DFT (r2SCAN) run on TiN (titanium nitride) (space group No. 225), triaxial tension, σ1 = σ2 = σ3 (remark: run without spin, though a magnetic state lies lower at the highest stress; past the first instability in r2SCAN) finished: shortest Ti–N bond length at peak stress among bonds present in the unstrained crystal = 2.45 Å, largest separation of initially neighbouring titanium and nitrogen atoms at the highest stress reached = 2.45 Å